Calculated properties

| Crystal | Space group | System | Functional | Remark | Substitution energy [eV] |
|---|---|---|---|---|---|
| anatase (O2Ti) | - | substitutional P on the Ti site, 1 out of 10 | vdW-DF2 | - | 6.35 |
| orthorhombic S3Sc2 | Fddd | substitutional vanadium on the Sc site (site 1 of 2), 1 out of 16 | DFT-r2SCAN | - | 2.78 |
| cubic GeNi2O4 | Fd-3m | substitutional Br on the O site, 1 out of 16 | r2SCAN+rVV10 | - | 4.99 |
| orthorhombic Ca2Ge4Ir3Ni | C222 | substitutional Sn on the Ge site (site 1 of 3), 1 out of 12 | DFT-r2SCAN | - | 0.55 |
| monoclinic Co2FeNRh | P2/m | substitutional P on the N site, 1 out of 6 | PET-OMat-S (machine-learned potential) | - | 0.77 |
| Y2Au3Al4Sn | C222 | Hg substituting for Al (site 1 of 3), 1 in 12 | r2SCAN+SOC | doubtful: it includes the strain energy of another functional's geometry | 1.34 |
| Sb10Se3 | R-3m | Br substituting for Se (6-fold site), 1 in 12 | HSE06+D3(BJ) | doubtful: it includes the strain energy of another functional's geometry | 0.46 |
| orthorhombic B2PTa5 | Fmmm | substitutional Hf on the Ta site (4-fold site), 1 out of 20 | DFT-HSE06 | - | 0.85 |
| Cs4AgI3 | Cmmm | Se substituting for I (site 2 of 2), 1 in 12 | PET-OMat-S (machine-learned potential) | - | 1.59 |
| trigonal NNbTa | P-3m1 | substitutional W on the Nb site, 1 out of 8 | PET-OMat-S (machine-learned potential) | - | 1.26 |
| orthorhombic InS | Pnnm | substitutional Ga on the In site, 1 out of 16 | r2SCAN+rVV10 | - | 0.13 |
| monoclinic Bi2CdRa2 | C2/c | substitutional In on the Cd site, 1 out of 6 | MS-PBEl | doubtful: it includes the strain energy of another functional's geometry | 0.39 |
| stannite Cu2HgSiTe4 | I-42m | Ni substituting for Cu, 1 in 10 | SevenNet-l3i5 (machine-learned potential) | - | 0.32 |
| monoclinic MoO7SeZn2 | P21 | substitutional P on the O site (site 6 of 7), 1 out of 28 | DFT-PBEsol | - | 5.28 |
| Pb3S2Se | P4/mmm | Sb substituting for Pb (next to 5 S and 1 Se), 1 in 12 | PET-OMAD-S (machine-learned potential) | - | 0.98 |
| α-B2Mo | P6/mmm | substitutional Se on the B site, 1 out of 16 | r2SCAN+SOC | - | 5.64 |
| cubic MgO2 | - | substitutional Te on the Mg site, 1 out of 16 | DFT-HSE06 | - | 10.09 |
| monoclinic BaCaGeS4 | P21/m | substitutional Br on the S site (site 1 of 3), 1 out of 16 | DFT-HSE06 | - | 0.75 |
| cubic TeZn | F-43m | substitutional Zr on the Zn site, 1 out of 16 | DFT-r2SCAN | - | 1.06 |
| rock-salt YP | Fm-3m | S substituting for P, 1 in 16 | WC | doubtful: it includes the strain energy of another functional's geometry | -1.63 |
| FeSi2 | P4/mmm | Re substituting for Fe, 1 in 8 | DFT-r2SCAN | - | 0.47 |
| hexagonal Ge3Sc10Te3 | P-62m | substitutional Bi on the Sc site (next to 3 Ge, 10 Sc and 2 Te), 1 out of 20 | BLYP | doubtful: it includes the strain energy of another functional's geometry | 1.66 |
| MgLa2Ir4Si3 | C222 | Au substituting for Ir (site 2 of 3), 1 in 12 | MACE-MPA-0 (machine-learned potential) | - | 1.39 |
| trigonal InSb | P3m1 | substitutional Si on the Sb site, 1 out of 18 | DFT-HSE06 | doubtful | 1.43 |
| orthorhombic AgLa2Si3 | Fmmm | substitutional Y on the La site (next to 4 Ag and 8 Si), 1 out of 8 | r2SCAN+SOC | doubtful: it includes the strain energy of another functional's geometry | 0.30 |
| rhombohedral Ca3Mg7Zn2 | R-3m | substitutional Au on the Zn site, 1 out of 8 | DFT-PBEsol | - | -1.16 |
| monoclinic BCo2HfRu | P2/m | substitutional Ir on the Ru site, 1 out of 6 | DFT-r2SCAN | - | -0.15 |
| tetragonal ordered HgS0.5Te0.5 | P-4m2 | substitutional Sb on the Te site, 1 out of 8 | vdW-DF3-opt2 | doubtful: it includes the strain energy of another functional's geometry | 0.82 |
| tetragonal Ag4Al3Sr2Zn | P-4m2 | substitutional Ge on the Al site (4-fold site), 1 out of 12 | vdW-DF2 | doubtful: it includes the strain energy of another functional's geometry | 0.19 |
| triclinic S4Sc3 | P-1 | substitutional Cl on the S site (4-fold site), 1 out of 16 | PET-OMat-S (machine-learned potential) | - | 0.00 |
| orthorhombic AuLa2Mg4Pd | Amm2 | substitutional Pt on the Au site, 1 out of 4 | r2SCAN+rVV10 | - | -0.83 |
| orthorhombic Na2PdS2 | Cmc21 | substitutional Cd on the Na site (7-fold site), 1 out of 12 | DFT-PBEsol | - | 1.56 |